Computed values

We ran r2SCAN on Zr2NiSn (P2_1/m) and found that its absorption cross section per particle volume (C_abs/V) for a small sphere immersed in water, 400 to 700 nm is 15 μm²/μm³ and its absorption cross section per particle volume (C_abs/V) for a small sphere immersed in water, 700 to 1350 nm is 7.4 μm²/μm³.
We ran r2SCAN+U shifted to the HSE06 gap on CuCoF5 (C2/c) and found that its photon energy at which the direct absorption coefficient reaches 1 μm⁻¹ is 3.86 eV, its computed absorption threshold measured from the band-gap energy is 0.09 eV, its photon energy at which the direct absorption coefficient reaches 10 μm⁻¹ is 4.57 eV, its optical absorption coefficient for vertical transitions at a wavelength of 589 nm is 0.00 per μm and its ideal solar cell efficiency η (thickness L = 0.5 μm, direct absorption) is 0.2 %.